Calculated properties

Q: What does HSE06 give for orthorhombic SrPtO3 (Imma)?
A: The calculated minimum direct band gap is 1.397 eV.